Computed values

Task: estimate the DD-r2SCANH+SOC result for monoclinic ordered LiTlS0.5Te1.5 [C2] (under biaxial strain of +1% in the (001) plane, other dimensions fixed).
Answer: computed E_g 1.4 eV

Q: What does LDA+SOC give for trigonal TaSi2C3 [P3m1] (ε = +2% along [0001], all other strain components zero)?
A: The electronic density of states near the Fermi level (within about 0.2 eV) is 0.433 states/eV per atom.

Task: estimate the PET-OMat-S (machine-learned potential) result for Ta3C2 [P4/mbm].
Answer: Voigt–Reuss–Hill shear modulus 111.0 GPa, aggregate Young's modulus Y (VRH) 292.6 GPa, C11 430.6 GPa, C12 237.9 GPa, C13 169.4 GPa and C33 403.6 GPa

Task: estimate the PET-OMat-S (machine-learned potential) result for Zn5S3Te2 [C2].
Answer: atomic volume 24 A^3/atom

Task: estimate the MACE-MPA-0 (machine-learned potential) result for tetragonal Ta2BaK2O7 [I4/mmm] (remark: without LO-TO splitting).
Answer: highest-frequency Γ mode without LO–TO splitting 800 cm^-1

Task: estimate the TASK result for cubic In2PdF6 [Fm-3m].
Answer: directionally averaged hole effective mass (harmonic mean) 1.879 m_e

Q: What does HSE06+BSE give for hexagonal CdBaBO3F [P-6]?
A: The E_b^exc of the direct-exciton ground state is 0.717 eV, the lowest optically allowed excitonic transition energy is 4.634 eV and the n_BSE(589 nm) is 1.833.

Task: estimate the PET-OMAD-S (machine-learned potential) result for tetragonal PtNb [P4/nmm].
Answer: atomic volume 16 A^3/atom

Q: What does LDA give for Ta2V3Co [R-3m]?
A: The electronic density of states near the Fermi level (within about 0.2 eV) is 1.122 states/eV per atom.

Task: estimate the LDA result for Ag2CuIn [Pmmm].
Answer: atomic volume 16 A^3/atom

Task: estimate the OFR2 result for BaZrSiO5 [C2/c].
Answer: formation energy per atom -3.2 eV per atom

Task: estimate the vdW-DF3-opt1 result for antifluorite Mg2C (+1.5% biaxial strain parallel to (001)).
Answer: atomic volume 14 A^3/atom

Task: estimate the PBEsol+DMFT result for hexagonal TiC [P-6m2] (lattice fixed to that of TiN).
Answer: max. long-lived d moment (PM state) 0.044 μB, largest instantaneous d-shell magnetic moment 1.498 μB and m*/m_band 1.063

Q: What does HSE give for Al5PSb4 [R3m]?
A: The atomic volume is 27 A^3/atom.

Q: What does r²SCAN give for monoclinic HfBaSb2O8 [C2/m] (remark: without LO-TO splitting)?
A: The highest-frequency Γ mode without LO–TO splitting is 861 cm^-1.

Task: estimate the MACE-MPA-0 (machine-learned potential) result for Ga2AlIn2Sb5 [R3m].
Answer: min. optical phonon freq. at Γ (imag. as negative) 28.68 cm^-1